Simulation summary

1. HfTeCl2 [R3m]: rev-vdW-DF2 ΔE_f -1.1 eV per atom